Calculated properties

Task: estimate the DFT-PBEsol result for theta-phase CuAl₂, (112)[1-10] symmetric tilt GB, Mg on Cu site (one solute per 0.83 nm² of boundary area) (remark: not checked against measurements).
Answer: impurity segregation energy at the most favourable site with respect to a substitutional lattice site in bulk CuAl₂ (negative = exothermic) -0.94 eV